{"formula": "gas-phase reaction Sn(NEtMe)4 → Sn(NHMe)(NEtMe)3 + C2H4", "xc": "ωB97M(2)//PBE0-D3(BJ)", "remark": "not checked against measurements", "one-step enthalpic barrier at 298 K [kJ mol⁻¹]": 261.1}
{"formula": "breaking of the Ge-H bond by aqueous OH⁻ in germanium modeled as the cluster GeH(GeH3)2-H", "case": "explicit solvation by 3 extra waters, 1 molar etchant, direct channel, not via an adduct", "xc": "r2SCAN-D4/SMD//B3LYP-D4", "remark": "this method missed its lab check", "G_rel of the reactant complex (RC) at 25 °C, with the infinitely separated reactants set to zero [kJ mol⁻¹]": 33.8, "ΔG(separated reactants → intermediate) at 25 °C, with the bond cleaved and a new substituent on the central atom [kJ mol⁻¹]": 107.4, "Gibbs free energy of the second transition state (H transfer) relative to the separated reactants at 25 °C [kJ mol⁻¹]": 104.6, "G(product complex) − G(separated reactants) at 25 °C [kJ mol⁻¹]": 13.6}
{"formula": "fragmentation of adsorbed Al(CH3)ClF into AlClF and CH3 adspecies on Al-terminated Al3Ti(110)", "xc": "rev-vdW-DF2", "remark": "this method puts whole depositions too far uphill", "ΔE of reaction with adsorbates at infinite separation [eV]": 0.45}
{"formula": "bare a-Al2O3", "case": "reaction SiMe3(NMe2) → SiMe3* + NMe2* (SiMe3(NMe2) = (dimethylamino)trimethylsilane), 1.11 nm² supercell, gas pressure 10 Pa", "xc": "transition-state theory on optB88-vdW//r2SCAN+rVV10", "remark": "r2SCAN+rVV10 missed its lab check on sticking probabilities; one patch of a glass that a learned potential made; the product can fall back, so it assumes a further step that takes 1 s", "log10(r_net / s⁻¹) per site at 150 °C, competing reactions neglected": 4.1, "log10(r_net / s⁻¹) per site at 250 °C, competing reactions neglected": 3.7, "log10(r_net / s⁻¹) per site at 350 °C, competing reactions neglected": 3.0, "log10(r_net / s⁻¹) per site at 450 °C, competing reactions neglected": 0.9}
{"formula": "amorphous Si2N2O surface model with NH2, OH and NH groups at respective areal densities of 1.7, 3.4 and 3.4 nm⁻²", "case": "reaction PH3 → PH2* + H* (with the H going to the surface's N or O, opening one of the surface's Si-N bonds), 1.18 nm² supercell, gas pressure 10 Pa", "xc": "transition-state theory on ωB97M-V//r2SCAN+rVV10", "remark": "r2SCAN+rVV10 missed its lab check on sticking probabilities; its edge-sharing tetrahedra may be unusually reactive; one patch of a glass that a learned potential made; the product can fall back, so it assumes a further step that takes 1 s; the slab has a lower form", "log10(r_net / s⁻¹) per site at 150 °C, competing reactions neglected": -19.9, "log10(r_net / s⁻¹) per site at 250 °C, competing reactions neglected": -16.0, "log10(r_net / s⁻¹) per site at 350 °C, competing reactions neglected": -14.7, "log10(r_net / s⁻¹) per site at 450 °C, competing reactions neglected": -14.2}
{"formula": "surface reaction CH2CHO_ads → CH2CO_ads + H_ads on single-crystal Ir(111)", "xc": "harmonic transition-state theory on RPBE//rev-vdW-DF2", "log10(k1/s⁻¹), forward step, T = 200 °C": 11.5, "log10(k1/s⁻¹), forward step, T = 300 °C": 11.7, "log10(k1/s⁻¹), forward step, T = 400 °C": 11.9, "log10 kb (s⁻¹ per site, unit coverages) at 300 °C": 8.2}
{"formula": "gaseous PbI3", "case": "name: lead triiodide", "xc": "binary-encounter-Bethe (BEB) theory on Hartree-Fock orbitals with an ωB97M-V threshold", "remark": "not checked against measurements; too low, as an outer core shell is left out", "electron-impact ionization rate constant (Maxwellian EEDF, Te = 2 eV) [m³/s]": 1.1e-15, "electron-impact ionization rate constant (Maxwellian EEDF, Te = 3 eV) [m³/s]": 7.6e-15, "electron-impact ionization rate constant (Maxwellian EEDF, Te = 5 eV) [m³/s]": 4.2e-14, "electron-impact ionization rate constant (Maxwellian EEDF, Te = 10 eV) [m³/s]": 1.8e-13}
{"formula": "perovskite GdScO3", "case": "(001) film at 0% biaxial strain, space group Pnma, pseudocubic axes a ≤ b", "xc": "PBEsol on r2SCAN+rVV10 geometries", "remark": "not checked against measurements; functionals give different space groups", "⟨Z*aa⟩ of O [e]": -2.71, "mean Born charge of oxygen in the b direction [e]": -2.48, "avg. O Born effective charge (BEC, cc component) [e]": -2.71}
{"formula": "Ru(0001) with O adatoms occupying 25% of the hcp hollow sites in a (2×2) array", "case": "reaction Ru(dmbd)(CO)3 → Ru(dmbd)(CO)2* + CO* (Ru(dmbd)(CO)3 = tricarbonyl(2,3-dimethylbutadiene)ruthenium), A = 1.01 nm² per cell", "xc": "r2SCAN+rVV10", "partial charge of the reacting C atom at the transition state from Bader analysis [e]": 0.76}
{"formula": "C1 Re2", "sg": "P63/mmc", "xc": "r²SCAN", "remark": "not checked against measurements", "ballistic-limit conductance per cross-sectional area, current crossing the (0001) plane [×10¹⁵ S/m²]": 0.904, "ballistic-limit conductance per cross-sectional area, current crossing the (10-10) plane [×10¹⁵ S/m²]": 0.504, "ballistic-limit conductance per cross-sectional area, current crossing the (11-20) plane [×10¹⁵ S/m²]": 0.501, "ballistic-limit conductance per cross-sectional area, current crossing the (10-11) plane [×10¹⁵ S/m²]": 0.564, "⟨G/A⟩ in the ballistic limit, averaged over all plane normals [×10¹⁵ S/m²]": 0.683}
{"formula": "gaseous LuH3", "case": "name: lutetium trihydride", "xc": "r2SCAN-D4//ωB97X-D3(BJ)", "remark": "not checked against measurements", "first vertical ionization energy [eV]": 9.22, "IE_ad (rearranged cation structure) [eV]": 7.62, "EA_v [eV]": 0.70, "EA_adiab [eV]": 0.97, "vertical detachment energy of the anion [eV]": 1.08}
{"formula": "α-Ta", "case": "Mn–vacancy pair (VTa–MnTa), in the energetically most favorable arrangement on its migration route", "xc": "GGA-PBEsol", "remark": "this method missed its lab check", "Ω_rel [Å^3]": -15.5}
{"formula": "amorphous WO3 with 4.1 OH per nm² (a model of tungsten's native oxide)", "case": "reaction O-[C3H9Si]* + Hf(NMe2)4 → O-Hf(NMe2)3* + [C3H9Si]NMe2 (Hf(NMe2)4 = tetrakis(dimethylamido)hafnium) at a full inhibitor layer of (dimethylamino)trimethylsilane (bound by SiMe3(NMe2) + H* → SiC3H9* + C2H7N; 2.7 per nm²), less one molecule per cell,, 1.46 nm² cell, gas at 10 Pa", "xc": "transition-state theory on r2SCAN+rVV10", "remark": "not checked against measurements; from a constrained structure, not a true saddle; one patch of a glass that a learned potential made; the constraint may raise the top; with estimated vibrations", "log10(r_net / s⁻¹) per site at 150 °C, competing reactions neglected": -25.8, "log10(r_net / s⁻¹) per site at 250 °C, competing reactions neglected": -21.9, "log10(r_net / s⁻¹) per site at 350 °C, competing reactions neglected": -19.3}
{"formula": "Sb adatom on free-standing 1L 1H-TaS2 with one V_Ta point defect", "xc": "rev-vdW-DF2", "remark": "not checked against measurements; a trap on the path costs more to leave; leaving the opening costs more", "Eb for penetration through the sheet, from the landing site [eV]": 0.97}
{"formula": "OH on Pt(111)", "case": "in-plane cell area 1.29 nm²", "xc": "RPBE//rev-vdW-DF2", "average formation energy per adsorbate at a coverage of 17.1 nm⁻², relative to gas-phase H2O and H2 [eV]": 1.36}
{"formula": "amorphous-phase Al3Li", "case": "quenched from the melt", "xc": "GGA-PBEsol", "remark": "a learned potential made the glass", "mass-to-volume ratio m/V [g/cm³]": 2.14, "volume change from the Pm-3m crystal with as many atoms (uncertain by 0.5 points or more) [%]": 6.7}